Computed values

Q: What does r2SCAN meta-GGA give for ScInAl2N4 (scandium indium aluminum nitride) (space group P-4m2) (+2.4% (100) biaxial strain) (remark: without LO-TO splitting)?
A: The highest Γ-point phonon frequency is 737 cm⁻¹.

Q: What does DFT (PBEsol) give for ScTiRe4 intermetallic (space group F-43m) (fixed ScTiMn4 cell) (remark: without LO-TO splitting)?
A: The highest Γ-point phonon frequency is 448 cm⁻¹.

Q: What does HSE06 hybrid DFT give for SiGe3O8 (space group P-4) (+2.4% (001) biaxial strain) (remark: without LO-TO splitting)?
A: The highest Γ-point phonon frequency is 1065 cm⁻¹.

Task: estimate the r2SCAN meta-GGA result for GeSi8C (space group R3m) (at p = 4 GPa) (remark: without LO-TO splitting).
Answer: highest Γ-point phonon frequency 754 cm⁻¹

Q: What does PBE0+SOC give for ZnPbF6 (zinc lead fluoride) (space group R-3) (+2% uniaxial strain parallel to [1-100]) (remark: without LO-TO splitting)?
A: The highest Γ-point phonon frequency is 587 cm⁻¹.

Task: estimate the DFT (PBEsol) result for Rh2CuTi3 intermetallic (space group Cmmm) (fixed Rh2CuAl3 cell) (remark: without LO-TO splitting).
Answer: highest Γ-point phonon frequency 315 cm⁻¹

Q: What does HSE06 hybrid DFT give for WN (space group P63mc) (remark: without LO-TO splitting)?
A: The highest Γ-point phonon frequency is 666 cm⁻¹.

Task: estimate the PET-OMat-S (machine-learned potential) result for CoIr7 (space group Fm-3m) (remark: without LO-TO splitting).
Answer: highest Γ-point phonon frequency 204 cm⁻¹

Task: estimate the r2SCAN+D3(BJ) result for GaClBr2 (space group P1) (remark: without LO-TO splitting).
Answer: highest Γ-point phonon frequency 282 cm⁻¹

Q: What does HSE06 hybrid DFT give for IrPt2Cu intermetallic (space group Pmmm) (remark: without LO-TO splitting)?
A: The highest Γ-point phonon frequency is 204 cm⁻¹.

Q: What does r2SCAN meta-GGA give for InGeTe2 (space group R-3m) (+3% biaxial strain in the (0001) plane) (remark: without LO-TO splitting)?
A: The highest Γ-point phonon frequency is 138 cm⁻¹.

Task: estimate the HSE06 hybrid DFT result for Y2C electride (space group R-3m) (+1.5% shear strain between [11-20] and [1-100]) (remark: without LO-TO splitting).
Answer: highest Γ-point phonon frequency 402 cm⁻¹

Task: estimate the PET-MAD-S 1.6 (machine-learned potential) result for Ga3AlBP5 (space group R3m) (remark: without LO-TO splitting).
Answer: highest Γ-point phonon frequency 702 cm⁻¹

Q: What does Stillinger-Weber (force field) give for Cd4SSeTe2 (space group R3m) (-0.5% (0001) biaxial strain) (remark: without LO-TO splitting)?
A: The highest Γ-point phonon frequency is 346 cm⁻¹.

Q: What does PET-OMAD-S (machine-learned potential) give for VMo4 intermetallic (space group R-3m) (remark: without LO-TO splitting)?
A: The highest Γ-point phonon frequency is 248 cm⁻¹.

Task: estimate the MACE-MPA-0 (machine-learned potential) result for Zr2In2N (zirconium indium nitride) (space group R-3m) (remark: without LO-TO splitting).
Answer: highest Γ-point phonon frequency 440 cm⁻¹